First-principles data

BN (F-43m), Co on B's site, charge 0, spin 1, about Cs symmetry, nucleus: Co with 4 N at 1.77 to 1.79 Å, part of the defect and with the most spin
functional: DD-PBE0 on HSE06 geometries
remark: transition-metal guests' couplings missed their lab check; the orbital term is left out, and may be large
A_iso(⁵⁹Co): -90.8 MHz
⁵⁹Co dipolar hyperfine term A_dip (A_∥ = A_iso + 2A_dip): 54.7 MHz

Si2N2O (Cmc21), Co on Si's site, charge -1, spin 2, about C1 symmetry, nucleus: Co with 1 O at 1.79 Å and 3 N at 1.88 Å, part of the defect and with the most spin
functional: DD-PBE0 on HSE06 geometries
remark: transition-metal guests' couplings missed their lab check; the orbital term is left out, and may be large
A_iso(⁵⁹Co): -147 MHz
⁵⁹Co dipolar hyperfine term A_dip (A_∥ = A_iso + 2A_dip): 40.5 MHz

anatase TiO2 (I41/amd), Co on Ti's site, charge -1, spin 2, about Cs symmetry, nucleus: Co with 6 O at 1.88 to 2.09 Å, part of the defect and with the most spin
functional: DD-PBE0 on HSE06 geometries
remark: transition-metal guests' couplings missed their lab check; the orbital term is left out, and may be large
A_iso(⁵⁹Co): -153 MHz
⁵⁹Co dipolar hyperfine term A_dip (A_∥ = A_iso + 2A_dip): 45.9 MHz